Computed values

Calculations on an isolated neutral Te–Re atom pair (lowest electronic state found, head-on collision, vs. center-of-mass energy) with scalar-relativistic r2SCAN (remark: not checked against measurements) yield a classical turning point at 1000 eV of 0.752 angstrom and a classical turning point at 3000 eV of 0.554 angstrom.